Computed values

Within r²SCAN, a Zn atom (bonded to 5 O; 3.54 Å from the defect) at an O vacancy (charge +2; the missing O was bonded to 2 Ga and 2 Zn; nearest metals Ga at 2.2 Å, Ga at 2.4 Å, Zn at 2.5 Å, Zn at 2.7 Å and Ga at 3.0 Å) in amorphous Ga-Zn oxide (Ga:Zn = 5:1) (remark: such values missed their lab check; a learned potential made the glass; includes a lasting rearrangement of the glass) is found to have a QCC C_Q for Zn-67 of 21.1 MHz and a η (EFG) of 0.15.
A Zn atom (bonded to 4 O at 1.95 to 2.12 Å) in amorphous In-Zn oxide (In:Zn = 1:1) (defect-free, quenched sample 1) was studied in r2SCAN with semicore states (remark: such values missed their lab check; a learned potential made the glass; the sign means little, as η is near 1), where its QCC C_Q for Zn-67 equals 19.6 MHz.
A Zn atom (bonded to 4 O at 1.91 to 2.07 Å) in InGaZnO₄ in the amorphous phase (pristine, quenched model 1) was studied in LAK on r2SCAN geometries (remark: such values missed their lab check; a learned potential made the glass), where its QCC C_Q for Zn-67 equals 15.6 MHz.
A Zn atom (bonded to 5 O; 3.67 Å from the defect) at an O vacancy holding one H (charge +1; as H on metal; the missing O was bonded to 1 In, 1 Ga and 2 Zn; nearest metals Zn at 1.9 Å, Zn at 2.0 Å, Ga at 2.9 Å, Ga at 3.0 Å and In at 3.7 Å) in a-In–Ga–Zn–O with cation ratio In:Ga:Zn = 4:2:3 was studied in r²SCAN (remark: such values missed their lab check; a learned potential made the glass; includes a lasting rearrangement of the glass), where its QCC C_Q for Zn-67 equals -6.2 MHz and its η (EFG) equals 0.15.
Within LAK on r2SCAN geometries, a Zn atom (bonded to 4 O; 3.37 Å from the defect) at an O vacancy (charge 0; the missing O was bonded to 2 In, 1 Ga and 1 Zn; nearest metals In at 1.9 Å, In at 2.2 Å, Ga at 2.4 Å, Zn at 3.0 Å and Zn at 3.4 Å) in a-In–Ga–Zn–O with cation ratio In:Ga:Zn = 2:1:3 (remark: such values missed their lab check; a learned potential made the glass; includes a lasting rearrangement of the glass) is found to have a QCC C_Q for Zn-67 of 21.6 MHz.
A Zn atom (neighbours O at 1.91, 1.96 and 2.01 Å; H at 1.71 Å; nearest metal Zn at 2.89 Å; 1.71 Å from the defect) at interstitial H (charge -1; as H on metal; nearest metals Zn at 1.7 Å, In at 1.8 Å, In at 2.7 Å, Zn at 3.3 Å and In at 3.4 Å) in amorphous In-Ga-Zn oxide (In:Ga:Zn = 1:3:6) was studied in HSE06 on r2SCAN geometries (remark: such values missed their lab check; a learned potential made the glass; usually not the lowest form at this charge; the sign means little, as η is near 1), where its QCC C_Q for Zn-67 equals 19.9 MHz and its η (EFG) equals 0.98.
Within LAK on r2SCAN geometries, a Zn atom (bonded to 5 O; to 4 O without the defect; 2.55 Å from the defect) at interstitial H (charge -1; as a hydroxyl; nearest metals Zn at 2.5 Å, Zn at 2.6 Å, Ga at 2.9 Å, In at 3.4 Å and Ga at 3.5 Å) in a-In–Ga–Zn–O with cation ratio In:Ga:Zn = 1:1:2 (remark: such values missed their lab check; a learned potential made the glass; metals trap two of the electrons, and in HSE06 such forms are almost never as stable as charge +1) is found to have a QCC C_Q for Zn-67 of -8.7 MHz.
A Zn atom (bonded to 4 O at 1.93 to 2.05 Å) (the lower in coupling of 2 such) in amorphous In-Ga-Zn oxide (In:Ga:Zn = 1:3:2) (defect-free, quenched sample 2) was studied in LAK on r2SCAN geometries (remark: such values missed their lab check; a learned potential made the glass), where its QCC C_Q for Zn-67 equals -20.4 MHz.
A Zn atom (neighbours O at 1.92, 1.94 and 1.96 Å; H at 1.72 Å; nearest metal Zn at 2.87 Å; 1.72 Å from the defect) at an O vacancy holding one H (charge +1; as H on metal; the missing O was bonded to 2 In and 2 Zn; nearest metals Zn at 1.8 Å, Zn at 1.9 Å, In at 2.2 Å, In at 2.6 Å and Ga at 3.4 Å) in a-In–Ga–Zn–O with cation ratio In:Ga:Zn = 2:1:2 was studied in HSE06 on r2SCAN geometries (remark: such values missed their lab check; a learned potential made the glass), where its QCC C_Q for Zn-67 equals 21.4 MHz and its η (EFG) equals 0.58.
A Zn atom (bonded to 4 O; 2.44 Å from the defect) at interstitial H (charge -1; as a hydroxyl; nearest metals Ga at 2.3 Å, Zn at 2.3 Å, Zn at 2.4 Å, Zn at 2.6 Å and Zn at 2.7 Å) in amorphous ternary oxide containing gallium and zinc in a mole ratio of 1 to 2 was studied in LAK on r2SCAN geometries (remark: such values missed their lab check; a learned potential made the glass; metals trap two of the electrons, and in HSE06 such forms are almost never as stable as charge +1; includes a lasting rearrangement of the glass; the sign means little, as η is near 1), where its QCC C_Q for Zn-67 equals -27.3 MHz.
A Zn atom (bonded to 4 O; 2.71 Å from the defect) at an O vacancy (charge 0; the missing O was bonded to 3 In and 1 Zn; nearest metals In at 1.7 Å, In at 1.8 Å, In at 2.7 Å, Zn at 2.7 Å and In at 3.6 Å) in amorphous In-Ga-Zn oxide (In:Ga:Zn = 5:1:3) was studied in r²SCAN (remark: such values missed their lab check; a learned potential made the glass), where its QCC C_Q for Zn-67 equals -28.8 MHz and its η (EFG) equals 0.87.
A Zn atom (bonded to 4 O; 3.20 Å from the defect) at an O vacancy holding two H (charge 0; as two H on metals; the missing O was bonded to 2 Ga and 1 Zn; nearest metals Ga at 1.7 Å, Zn at 1.9 Å, Ga at 2.9 Å, Zn at 3.4 Å and Zn at 3.6 Å) in amorphous ternary oxide containing gallium and zinc in a mole ratio of 1 to 5 was studied in HSE06 on r2SCAN geometries (remark: such values missed their lab check; a learned potential made the glass; includes a lasting rearrangement of the glass; the sign means little, as η is near 1), where its QCC C_Q for Zn-67 equals 17.0 MHz.
Within HSE06 on r2SCAN geometries, a Zn atom (neighbours O at 2.01, 2.09 and 2.13 Å; H at 1.76 and 1.85 Å; nearest metal Zn at 2.88 Å; 1.74 Å from the defect) at an O vacancy holding two H (charge 0; as two H on metals; the missing O was bonded to 4 In and 1 Zn; nearest metals Zn at 1.7 Å, In at 2.4 Å, In at 2.6 Å, In at 2.7 Å and In at 2.7 Å) in amorphous ternary oxide containing indium and zinc in a mole ratio of 5 to 1 (remark: such values missed their lab check; a learned potential made the glass) is found to have a QCC C_Q for Zn-67 of -15.3 MHz and a η (EFG) of 0.69.
A Zn atom (neighbours O at 1.93, 1.96, 2.00 and 2.09 Å; nearest metal In at 2.90 Å; 2.22 Å from the defect) at an O vacancy (charge +2; the missing O was bonded to 2 In and 2 Zn; nearest metals Zn at 2.2 Å, Zn at 2.7 Å, In at 2.9 Å, Ga at 3.1 Å and Ga at 3.1 Å) in a-In–Ga–Zn–O with cation ratio In:Ga:Zn = 3:1:1 was studied in HSE06 on r2SCAN geometries (remark: such values missed their lab check; a learned potential made the glass), where its QCC C_Q for Zn-67 equals 51.5 MHz and its η (EFG) equals 0.27.
Within r²SCAN, a Zn atom (bonded to 4 O; 2.52 Å from the defect) at interstitial H (charge -1; as a hydroxyl; nearest metals Zn at 2.5 Å, In at 2.6 Å, In at 2.6 Å, In at 3.0 Å and In at 3.3 Å) in a-In–Ga–Zn–O with cation ratio In:Ga:Zn = 10:1:1 (remark: such values missed their lab check; a learned potential made the glass; it may ionize in a larger cell; metals trap two of the electrons, and in HSE06 such forms are almost never as stable as charge +1) is found to have a QCC C_Q for Zn-67 of 35.4 MHz and a η (EFG) of 0.77.
Within LAK on r2SCAN geometries, a Zn atom (bonded to 4 O; 2.66 Å from the defect) at an O vacancy (charge 0; the missing O was bonded to 2 In and 1 Zn; nearest metals Zn at 1.6 Å, In at 1.9 Å, In at 2.3 Å, Zn at 2.7 Å and Zn at 3.1 Å) in amorphous ternary oxide containing indium and zinc in a mole ratio of 1 to 3 (remark: such values missed their lab check; a learned potential made the glass; it may ionize in a larger cell) is found to have a QCC C_Q for Zn-67 of 19.2 MHz.
Within LAK on r2SCAN geometries, a Zn atom (bonded to 4 O; 3.45 Å from the defect) at an O vacancy holding two H (charge +2; as one H on metal and a hydroxyl; the missing O was bonded to 2 In and 2 Zn; nearest metals Zn at 1.9 Å, In at 2.0 Å, In at 2.3 Å, Zn at 3.0 Å and Zn at 3.5 Å) in amorphous ternary oxide containing indium and zinc in a mole ratio of 1 to 2 (remark: such values missed their lab check; a learned potential made the glass) is found to have a QCC C_Q for Zn-67 of -26.9 MHz.
A Zn atom (bonded to 4 O; 3.00 Å from the defect) at an O vacancy holding one H (charge +1; as H on metal; the missing O was bonded to 3 In and 1 Ga; nearest metals In at 2.1 Å, Ga at 2.2 Å, In at 2.3 Å, In at 2.7 Å and Zn at 3.0 Å) in amorphous In-Ga-Zn oxide (In:Ga:Zn = 4:1:1) was studied in r²SCAN (remark: such values missed their lab check; a learned potential made the glass), where its QCC C_Q for Zn-67 equals 25.4 MHz and its η (EFG) equals 0.84.
A Zn atom (neighbours O at 1.87, 1.97 and 1.97 Å; H at 1.68 Å; nearest metal In at 2.66 Å; 1.68 Å from the defect) at interstitial H (charge -1; as H on metal; nearest metals Zn at 1.7 Å, In at 1.8 Å, Zn at 2.6 Å, Ga at 3.2 Å and Zn at 3.2 Å) in a-In–Ga–Zn–O with cation ratio In:Ga:Zn = 1:1:4 was studied in r²SCAN (remark: such values missed their lab check; a learned potential made the glass; usually not the lowest form at this charge), where its QCC C_Q for Zn-67 equals -19.7 MHz and its η (EFG) equals 0.59.
A Zn atom (bonded to 4 O at 1.89 to 2.01 Å) in amorphous ternary oxide containing indium and zinc in a mole ratio of 1 to 5 (pristine, quenched model 2) was studied in r²SCAN (remark: such values missed their lab check; a learned potential made the glass), where its QCC C_Q for Zn-67 equals -21.6 MHz and its η (EFG) equals 0.25.
A Zn atom (bonded to 4 O; 3.67 Å from the defect) at an O vacancy holding two H (charge +2; as one H on metal and a hydroxyl; the missing O was bonded to 1 In, 1 Ga and 2 Zn; nearest metals Zn at 1.7 Å, Ga at 2.0 Å, Zn at 2.1 Å, In at 3.0 Å and Ga at 3.4 Å) in a-In–Ga–Zn–O with cation ratio In:Ga:Zn = 3:1:2 was studied in LAK on r2SCAN geometries (remark: such values missed their lab check; a learned potential made the glass; includes a lasting rearrangement of the glass; the sign means little, as η is near 1), where its QCC C_Q for Zn-67 equals 18.8 MHz.
Within r²SCAN, a Zn atom (bonded to 4 O at 1.94 to 2.11 Å) in a-In–Ga–Zn–O with cation ratio In:Ga:Zn = 2:1:1 (pristine, quenched model 1) (remark: such values missed their lab check; a learned potential made the glass) is found to have a QCC C_Q for Zn-67 of 31.2 MHz and a η (EFG) of 0.40.
A Zn atom (bonded to 5 O at 1.94 to 2.35 Å) in a-In–Ga–Zn–O with cation ratio In:Ga:Zn = 5:1:6 (pristine, quenched model 1) was studied in LAK on r2SCAN geometries (remark: such values missed their lab check; a learned potential made the glass), where its QCC C_Q for Zn-67 equals -25.6 MHz.